{"compound": "CaMg14Ti", "space_group": "Pm", "method": "DFT (r2SCAN)", "3d orbital population per Ti atom (occupied states)": 3.3, "normalized first moment of the occupied Ti 3d projected density of states about EF [eV]": -0.83}